Computed values

compound & space group & theory & result & measured \\
\hline
Be2CaAs2 & #164 & r2SCAN & density 3.92 g/cm^3; decomposition energy (negative if stable) -105 meV atom⁻¹; cohesion energy 3.84 eV atom⁻¹ & - \\
CoNiSi4 & R-3m & r2SCAN & density 5.03 g/cm^3; decomposition energy (negative if stable) -25 meV atom⁻¹; cohesion energy 5.10 eV atom⁻¹; density of states at the Fermi level 0.17 per eV per atom & - \\
UMn6Ge6 & Immm & r2SCAN & density 8.67 g/cm^3; decomposition energy (negative if stable) 53 meV atom⁻¹; cohesion energy 3.90 eV atom⁻¹; density of states at the Fermi level 0.61 per eV per atom & - \\
ordered Ba0.5Sr0.5Pb3 & #166 & r2SCAN & density 9.18 g/cm^3; decomposition energy (negative if stable) 19 meV atom⁻¹; cohesion energy 3.05 eV atom⁻¹; density of states at the Fermi level 0.47 per eV per atom & - \\
CuGePSe & Pca21 & r2SCAN & density 5.04 g/cm^3; decomposition energy (negative if stable) 4 meV atom⁻¹; cohesion energy 3.64 eV atom⁻¹ & - \\
Sr3Ga2O6 & I4/mmm & r2SCAN & density 5.53 g/cm^3; decomposition energy (negative if stable) 16 meV atom⁻¹; cohesion energy 5.20 eV atom⁻¹ & - \\
2H-silicon carbide & #186 & r2SCAN & density 3.22 g/cm^3; decomposition energy (negative if stable) -295 meV atom⁻¹; cohesion energy 6.44 eV atom⁻¹ & density 3.2 g/cm³ (2H wurtzite, single crystal, X-ray density, X-ray diffraction); SiC (phase not stated): cohesive energy 283 kcal/mol (heat of vaporization) \\
HfSn & P213 & PBEsol & density 11.26 g/cm^3; decomposition energy (negative if stable) 103 meV atom⁻¹; density of states at the Fermi level 0.89 per eV per atom & - \\
Sc7SiS5 & #63 & r2SCAN & density 3.48 g/cm^3; decomposition energy (negative if stable) 15 meV atom⁻¹; cohesion energy 5.45 eV atom⁻¹; density of states at the Fermi level 0.63 per eV per atom & - \\
AlIn2N3 & #36 & r2SCAN+rVV10 & density 6.09 g/cm^3; decomposition energy (negative if stable) 41 meV atom⁻¹; cohesion energy 4.52 eV atom⁻¹ & - \\
AsTeSe2 & #15 & r2SCAN+D4 & density 4.66 g/cm^3; decomposition energy (negative if stable) 50 meV atom⁻¹ & - \\
double perovskite YSr2SbO6 & - & r2SCAN & density 5.69 g/cm^3; decomposition energy (negative if stable) -72 meV atom⁻¹; cohesion energy 5.67 eV atom⁻¹ & - \\